| compound | space group | system | method | remark | result |
|---|---|---|---|---|---|
| wurtzite aluminum nitride | - | Ge_Al–Si_Al complex, charge +1, spin 1/2, about Cs symmetry, nucleus: Ge with 4 N at 1.93 to 2.24 Å, part of the defect and with the most spin | HSE06 | this charge is never the stable one | e²qQ/h of ⁷³Ge 19.1 MHz; EFG asymmetry parameter η 0.69; N↑ − N↓ in the atom's Voronoi cell 0.316 electrons; site-projected net spin of s character (PAW sphere) 0.191 electrons; net p-electron spin within the atom's projector augmented-wave sphere 0.069 electrons; d contribution to the site's PAW-sphere spin magnetisation 0.001 electrons |
| hydrogen-covered (100) face of Si0.5Ge0.5 (2×1 phase, one H bound to each dimer atom) | - | band of the umbrella of CH3 bonded to N (3 modes per cell) at the reacting site after the step Si-H* + Hf(NEtMe)4 → Si-Hf(NEtMe)3* + HNEtMe, 1.2 nm² surface cell | r2SCAN+rVV10 | not checked against measurements; one random arrangement of the alloy; the product may have lower forms | absolute IR intensity A per cell (E-field perpendicular to the surface) 2.4 km/mol |
| rupture of the Hf–N bond of HfF3-NH2 (a molecular model of the oxidised surface of hafnium nitride) by the OH⁻ anion in water | - | 1 M etchant, +3 explicit H2O, hydrolytic cleavage | r2SCAN-D4/SMD//B3LYP-D4 | this method missed its lab check; the change with temperature is unreliable; the metal has fewer neighbors than in many solids, so may react far more easily than its film; the metal may hold too few waters; ωB97M-V's barriers on metals are below measured ones | log₁₀(k_TST/s⁻¹) per bond (80 °C, [etchant] = 1 M) 5.6 |
| free-standing wurtzite (P6_3mc) ZnO(0001) slab with 7 cation layers | - | 2×2 cell of 36 Å², terminated by 2 OH⁻ (positive face) and 2 H⁺ (negative face), with 1 Zn replaced by Be in the surface cation layer at the negative face | PBEsol on r2SCAN+rVV10 geometries | not checked against measurements; sensitive to the arrangement of H | doping-induced shift of the vacuum level at the positive polar face relative to that at the negative polar face 0.02 eV |
| Ni3Al | Pm-3m | L12 structure, in shear on (111) along [-1-12], other stresses relaxed | PBEsol | - | lowest phonon frequency at 14% shear strain (small-supercell wavevectors, translational modes excluded, negative if imaginary) 1.32 THz |
| monoclinic gallium oxide | - | Be_Ga–In_Ga complex, charge 0, spin 1/2, on the Ga site with 4 O at a mean 1.84 Å and the Ga site with 6 O at a mean 2.00 Å, about C1 symmetry, nucleus: O with 3 Ga at 1.83 to 1.95 Å, 2.96 Å from the atom with the most spin | HSE06 | - | ¹⁷O Fermi contact term -3.35 MHz; anisotropic ¹⁷O hyperfine coupling constant b (A∥ = a + 2b) -3.22 MHz; ¹⁷O quadrupolar coupling constant C_Q 5.20 MHz; EFG asymmetry parameter η 0.40; N↑ − N↓ in the atom's Voronoi cell 0.016 electrons; site-projected net spin of s character (PAW sphere) 0.001 electrons |
| F/Ru(0001) at a coverage of 4.0 atoms/nm² | - | recoil ejection of F from the surface, F atom 0.01 Å below the topmost atom, with 3 F-Ru bonds to the surface, 4.32 eV recoil along the outward surface normal, 0.76 nm² cell, 0 K, single trajectory | r2SCAN molecular dynamics | the fragment may still share charge with the slab where its flight was stopped | maximum restoring force on the F atom 2.35 eV/Å; vertical rise Δz of F at maximum force 0.71 Å; polar emission angle as the F comes clear of the surface 1 °; kinetic energy of the outgoing fluorine atom transverse to the surface normal as it comes free 0.00 eV; instantaneous kinetic energy of the substrate atoms as the F breaks clear 0.04 eV; maximum slab-atom displacement d_max as the F clears the surface 0.06 Å |
| bare GaN(10-10) | - | C atom (bonded to 3 H and Si; one of 3 alike) of intact adsorbed SiMe3Cl, coverage 1.01 per nm² | HSE06 ΔSCF on r2SCAN+rVV10 geometries | its lab check passed, but had no case like this; at best metastable, as a reacted form is lower | C 1s BE (vs. E_vac of the adsorbate-free surface, one-point calibration to experiment) 289.69 eV |
| monoclinic zirconia | P21/c, no. 14 | C_O–Si_Zr complex, defect charge +3, O site with CN = 3, C1 point symmetry | RPBE at r2SCAN's lattice | - | interatomic distance d_C–O from the defect C, averaged over 2 adjacent O atoms 1.358 Å; interatomic distance d_Si–O from the defect Si, averaged over 2 adjacent O atoms 1.747 Å |
| amorphous In-Ga-Zn-O (In:Ga:Zn = 2:3:1) | - | In atom (bonded to 4 O; to 5 O without the defect; 2.45 Å from the defect) at an O vacancy holding one H (charge +1; as H on metal; the missing O was bonded to 3 In and 1 Ga; nearest metals In at 2.3 Å, In at 2.4 Å, Ga at 2.4 Å, In at 2.5 Å and Ga at 2.8 Å) | r2SCAN | not checked against measurements; a learned potential made the glass; without the cell's charged background, about 0.2 eV higher per unit of positive charge; with the core hole its sign may differ | ΔE_B(In 1s, initial state) with respect to the pristine-film In average 0.06 eV; initial-state In 1s core-level binding energy shift relative to the same atom in the defect-free structure 0.36 eV |
| pristine copper (100) substrate | - | Cl atom (bonded to Mo) of intact adsorbed MoO2Cl2, surface coverage 0.99 nm⁻² | r2SCAN on r2SCAN+rVV10 geometries | at best metastable, as a reacted form is lower | ground-state Bader charge of Cl -0.50 e |
| amorphous Ga-Zn mixed oxide with a molar Ga-to-Zn ratio of 2:1 | - | O atom (bonded to 2 Ga and 1 Zn; 3.44 Å from the defect) at interstitial H (charge -1; as H on metal; nearest metals Zn at 1.6 Å, Ga at 1.8 Å, Ga at 2.9 Å, Zn at 3.1 Å and Zn at 3.2 Å) | r2SCAN | not checked against measurements; a learned potential made the glass; usually not the lowest form at this charge; without the cell's charged background, about 0.2 eV higher per unit of positive charge; with the core hole its sign may differ | ΔE_B(O 1s, initial state) with respect to the pristine-film O average 0.19 eV; initial-state O 1s core-level binding energy shift relative to the same atom in the defect-free structure 0.18 eV |
| polar orthorhombic (Pca21) HfO2 with Sc on 6.25% of the cation sites and V on 6.25% of the cation sites | - | stress-free, one quasi-random Hf28Sc2V2O64 cell, single domain, axis 1 the long one and 3 along the polarization as counted from fluorite | r2SCAN+rVV10 | not checked against measurements | elastic modulus C44 81 GPa; elastic modulus C55 71 GPa; elastic modulus C66 111 GPa |
| cubic yttrium oxide | Ia-3, no. 206 | Hf_Y defect, 6-fold O-coordinated Y site, mean distance 2.28 Å, total magnetic moment 1 μB for q = 0 and 0 μB for q = -1, metastable configuration for q = 0 | HISS | a lower electronic state was found; such values missed their lab check | optical ionization energy (vertical) for electron detrapping from charge -1 1.68 eV |
| bixbyite In2O3 | Ia-3 | Ag on In's site, on the In site with 6 O neighbours at a mean 2.19 Å, net spin 1 μB at charge +1 and 0 μB at charge 0, in a metastable form at charge +1 | r2SCAN | such values missed their lab check | relaxation energy in charge state +1, from the equilibrium geometry of charge state 0 0.54 eV; Huang–Rhys factor on the q = +1 potential energy surface, starting from the q = 0 structure 13; effective phonon energy at charge +1, +1/0 configuration coordinate 31 meV; relaxation energy in charge state 0, from the equilibrium geometry of charge state +1 0.66 eV; Huang–Rhys factor on the q = 0 potential energy surface, starting from the q = +1 structure 17; effective phonon energy at charge 0, +1/0 configuration coordinate 33 meV |
| otherwise H-saturated 3C-SiC(001)-2×1 slab | - | reaction N2(g) → N2* (addition to dangling bonds; one N atom bonds to each site) at the two atoms of one dimer (bare Si and bare Si), 1.52 nm² supercell | HSE06-D3(BJ)//r2SCAN+rVV10 | r2SCAN+rVV10 missed its lab check on barriers; no saddle was found | surface reaction barrier from the adsorbed reactant, E_act 0.60 eV; maximum uphill energy along the reaction pathway, from any state to any later one 0.60 eV |
| model 2 of an amorphous SiO2 film on amorphous InGaZnO4 | - | O atom (bonded to 1 Ga at 2.05 Å, 2 Zn at 2.05 to 2.13 Å and 1 In at 2.09 Å; 2.9 Å from the defect's centre; 6.2 Å into the amorphous InGaZnO4 from the interface) at an O vacancy with added F (charge +1; 3.5 Å into the amorphous InGaZnO4 from the interface) in a stack | r2SCAN ΔSCF on HSE06 geometries | atoms' shifts narrowly missed their lab check; one small model of the interface | core-level shift (CLS) of O 1s from its mean binding energy inside the pristine (defect-free) amorphous InGaZnO4 0.08 eV |
| zincblende aluminum phosphide | - | Zn_i defect, q = +2, defect density 1×10²⁰ cm⁻³, without phonon-carrier scattering | PBEsol (partly with r2SCAN force constants) + T-matrix and Boltzmann transport | the same calculation in r2SCAN missed its lab check on dopants that give free carriers; the defect's scattering is probably a little low | decrease in the lattice contribution to the thermal conductivity at room temperature 54 %; excess thermal resistivity at room temperature 14 m K/kW |
| α-quartz germanium dioxide | - | Hf_Ge–P_Ge complex, charge 0, spin 1/2, about C1 symmetry, nucleus: O with 2 Ge at 1.73 to 1.77 Å, 1.77 Å from the atom with the most spin | HSE06 | this charge is never the stable one | net p-electron spin within the atom's projector augmented-wave sphere 0.057 electrons |
| bare In0.5Ga0.5As(110) | - | etch step *InCl2 + Cl2(g) → *InCl2-Cl + Cl (on 1 As and 1 In), where Cl is shared with In (Cl2 splitting its Cl-Cl bond; once the site has reacted with 2 Cl2), 1.46 nm² cell | transition-state theory on rev-vdW-DF2//r2SCAN+rVV10 | not checked against measurements; a barrierless path may exist; a lower path may exist; a surface atom is also pulled from its site; the alloy is an ordered stand-in; the saddle may be that of another motion | log10 of the rate in s⁻¹ at which a free site reacts over the barrier with the gas at 1 Torr, 600 °C 4.0 |
| the reaction CCHCHCCHC* → CHCHCCHC* + C* on Mo/Si-terminated tetragonal MoSi2(110) | - | - | rev-vdW-DF2 | not checked against measurements | ΔE of reaction with adsorbates at infinite separation 0.46 eV |
| Al(CH3CH)(C2H5)2 + NH3 abstraction channel of the gas-phase Al(C2H5)3 + NH2 reaction | - | - | transition-state theory with Eckart tunneling on r2SCAN-D4//ωB97X-D3(BJ) | in ωB97M-V at 300 °C it's limited by collisions, so only an upper bound; overstated, as the saddle lies below the reactants | log₁₀ of the rate coefficient in cm³ molecule⁻¹ s⁻¹ at 100 °C in the high-pressure limit -9.2; log₁₀ of the rate coefficient in cm³ molecule⁻¹ s⁻¹ at 200 °C in the high-pressure limit -9.2; log₁₀ of the rate coefficient in cm³ molecule⁻¹ s⁻¹ at 300 °C in the high-pressure limit -9.1; log₁₀ of the rate coefficient in cm³ molecule⁻¹ s⁻¹ at 400 °C in the high-pressure limit -9.1 |
| metathesis reaction Hf(C2H5)F3 + Zn(C2H5)2 → Hf(C2H5)2F2 + Zn(C2H5)F in the gas phase | - | - | PBE0-D3(BJ)//ωB97X-D3(BJ) | not checked against measurements | enthalpy of reaction at 298 K 110.7 kJ mol⁻¹ |
| zincblende zinc selenide | F-43m, no. 216 | Mn_Zn defect, growth conditions chosen to minimise the dopant's formation energy, chemical potentials of -1.87 eV (Mn) and -1.55 eV (Zn) referenced to the elements | r2SCAN with HSE06 band edges | the defect may not keep this charge in a larger cell; not checked against measurements | energy of formation for net charge +1 with the electron chemical potential at the VBM 0.18 eV |
| MgZnO2 (Pmc21) with 12.5% of the Mg sites occupied by Ge (2.6×10²¹ cm⁻³) | - | ordered alloy, periodically repeated neutral dopants, lattice constants fixed at the undoped r2SCAN values, no SOC | r2SCAN | not checked against measurements; the host is distorted throughout the cell | calculated lowest unoccupied minus highest occupied band energy in the doped supercell over the k-point set 2.037 eV |
| gaseous Ti(C10H18N2P)3 (C10H18N2P has SMILES CC(C)(C)c1n[n-]c(C(C)(C)C)p1) | - | from the crystal with space group P-1, Z = 2 per primitive cell, ordered model of the disordered structure | r2SCAN on an unrelaxed geometry taken from a crystal | - | relative energy of the S = 3/2 state with respect to the S = 1/2 state 310 kJ mol⁻¹ |
| amorphous In-Ga-Zn-O (In:Ga:Zn = 1:2:1) | - | Zn atom (bonded to 5 O; 2.87 Å from the defect) at an O vacancy holding two H (charge +2; as one H on metal and a hydroxyl; the missing O was bonded to 2 Ga and 1 Zn; nearest metals Ga at 1.6 Å, Zn at 2.7 Å, Ga at 2.8 Å, Ga at 2.8 Å and Ga at 3.1 Å) | r2SCAN | such values missed their lab check; a learned potential made the glass | ⁶⁷Zn C_Q -26.6 MHz; EFG asymmetry parameter η 0.39 |
| C | Fd-3m | Mg on C's site next to S on C's site, charge -1, spin 1/2, about Cs symmetry, nucleus: C with 4 C at 1.54 to 1.55 Å, 3.07 Å from the atom with the most spin | PBEsol on HSE06 geometries | this charge is never the stable one; probably depends on the cell's size | isotropic HFCC for ¹³C 35.3 MHz; ¹³C anisotropic hyperfine parameter b (A∥ = a + 2b) 0.80 MHz; N↑ − N↓ in the atom's Voronoi cell 0.010 electrons |
| amorphous ZrO2 on an amorphous Al2O3 substrate | - | O atom (bonded to 4 Zr at 2.08 to 2.36 Å; 2.3 Å from the defect's centre; 5.9 Å into the amorphous ZrO2 from the interface) at an O vacancy (charge 0; 5.6 Å into the amorphous ZrO2 from the interface) in a stack | HSE06 ΔSCF | atoms' shifts narrowly missed their lab check; one small model of the interface | change in the same atom's O 1s binding energy on introducing the defect 0.04 eV |
| Si dangling bond (backed by three N) with the Si replaced by Al, near the interface of Si3N4 on the polar faces of GaN | - | amorphous Si3N4 on GaN(000-1) (N face), interface no. 2, 1.0 Å from the interface into the Si3N4 | r2SCAN | one site in one model; shallow levels aren't counted | stable charge state q for E_F anywhere in the GaN band gap 0.00 e |
| gas-phase dissociative electron attachment e⁻ + Pt(MeCp)Me2(NH2) → Pt(MeCp)Me(NH2) + CH3⁻ | - | - | B2GP-PLYP-D3(BJ)//ωB97X-D3(BJ) | not checked against measurements | 0 K thermochemical threshold energy 1.99 eV |
| amorphous Ga-Zn mixed oxide with a molar Ga-to-Zn ratio of 5:1 | - | Ga atom (bonded to 5 O; 3.20 Å from the defect) at interstitial H (charge -1; as a hydroxyl; nearest metals Ga at 2.4 Å, Ga at 2.6 Å, Zn at 2.7 Å, Ga at 3.0 Å and Ga at 3.2 Å) | LAK on r2SCAN geometries | such values missed their lab check; a learned potential made the glass; metals trap two of the electrons; includes a lasting rearrangement of the glass | ⁷¹Ga quadrupolar coupling constant C_Q 6.2 MHz |